Ca4SnBi4 (space group P-43n) by r2SCAN meta-GGA -> ρ 5.98 g/cm³, energy relative to the most stable decomposition products 71 meV atom⁻¹, atomization energy per atom 3.07 eV per atom